Calculations on TiNI2 adsorbed on the N/Ti-terminated TiN(100) surface with rev-vdW-DF2 yield a shortest Ti-N distance (adsorbate Ti, surface N) of 2.00 Å, a shortest Ti_ads–Ti_surf distance of 2.75 Å, a shortest I-Ti distance (adsorbate I, surface Ti) of 3.03 Å, a shortest N-Ti distance (adsorbate N, surface Ti) of 1.89 Å, a Ti–I bond distance in the adsorbate of 2.71 Å and a Ti–N bond distance in the adsorbate of 1.72 Å.